DFT results

Within HSE06-D3(BJ)//r2SCAN+rVV10, the etch step (*O)3Si(CH3) + H2O(g) → (*O)2Si(CH3)(OH) + *OH (H2O breaking the Si-O back bond) on α-cristobalite SiO2(101) with 4.9 Si-CH3 per nm² (1.63 nm² surface cell) (remark: r2SCAN+rVV10 missed its lab check on barriers; a lower path may exist) is found to have an activation barrier (from the adsorbed state) of 1.85 eV, a transition-state energy (relative to the separated reactants) of 1.52 eV, a reverse barrier of 0.44 eV and an overall barrier (largest rise from any state to a later one) of 1.85 eV.
Within r2SCAN+rVV10, the etch step (*Si)2(*SiH)SiF + HF(g) → (*Si)(*SiH)SiF2 + *SiH (HF breaking the Si-Si back bond; biaxially strained by -2%) on Si(100)-(2×1), with one H on each dimer atom (1.14 nm² cell) (remark: this method missed its lab check on barriers) is found to have an activation barrier (from the adsorbed state) of 1.59 eV, a transition-state energy (relative to the separated reactants) of 1.20 eV and a reverse barrier of 1.99 eV.